First-principles data

(100)-oriented MoTiGe₂Si₂ surface (C2, No. 5), 8.4 Å thick layer by MACE-MPA-0 (machine-learned potential) -> surface energy 1.54 J/m2
(111)-oriented face-centered cubic palladium surface, 9.0 Å thick layer by DFT-PBE (remark: doubtful: it includes the strain energy of another functional's geometry) -> surface energy 1.30 J/m2 [lab value: Pd (fcc, Fm-3m): mean surface energy = 2.1 J/m²]
(110)-oriented intermetallic MoRu₂Al surface (Fm-3m, No. 225), 6.4 Å thick layer by PET-OMat-S (machine-learned potential) -> surface energy 2.21 J/m2
(11-20)-oriented cadmium germanium nitride surface (P3m1, No. 156), 9.9 Å thick layer by DFT-PBEsol -> surface energy 0.62 J/m2